Q: What does rSCAN give for HfMn3Ga8 (P3m1) (at 6 GPa)?
A: The theoretical band gap is 0.00 eV.

Task: estimate the HSE06 result for molybdenum (Im-3m) (+2.4% uniaxial strain along [001]).
Answer: theoretical band gap 0.00 eV
Experimentally, unstrained Mo (Im-3m) has a band gap of 0 eV (a metal, no gap).